Computed values

Calculations on the cleavage reaction H2O2(a) → 2 OH(a) on the PF3-covered Ir(111) facet (2.9 PF3 per square nanometre) (slab cell with a surface area of 1.03 nm²) with r²SCAN+rVV10//rev-vdW-DF2 (remark: the same calculation in rev-vdW-DF2 missed its lab check on clean surfaces' barriers; any barrier to entering the layer is left out) yield an energy of the transition state relative to the gas-phase reactant of -0.74 eV.
Calculations on oxygen loss from adsorbed HCHO (HCHO* → CH2* + O*) on the Ru(0001) slab carrying 1.9 preadsorbed C5H4Me groups per nm² (slab cell with a surface area of 1.59 nm²) with rev-vdW-DF2 (remark: this method missed its lab check on clean surfaces' barriers; any barrier to entering the layer is left out) yield an energy of the transition state relative to the gas-phase reactant of -0.60 eV.
With r²SCAN+rVV10//rev-vdW-DF2, we obtain for the dissociation of adsorbed Rh(CH2CHCH2)3 into adsorbed Rh(CH2CHCH2)2(CH2CHCH) and H on O-precovered Rh(111) (10.2 O atoms per nm²) (slab cell with a surface area of 1.57 nm²) (remark: the same calculation in rev-vdW-DF2 missed its lab check on clean surfaces' barriers; any barrier to entering the layer is left out; the slab's lower magnetic state isn't used) an energy of the transition state relative to the gas-phase reactant of -1.20 eV.
With RPBE//rev-vdW-DF2, we obtain for MoOCl4* → MoCl4* + O* on Mo(321) already carrying 7.2 × 10¹⁴ CH3/cm² (slab cell with a surface area of 1.11 nm²) (remark: the barrier may be too high, as the path starts above the reactants' lowest state; the layer rearranges into a higher form than its reference, and a lower one may exist; the search may have missed a lower arrangement of the layer; any barrier to entering the layer is left out) an energy of the transition state relative to the gas-phase reactant of 1.58 eV.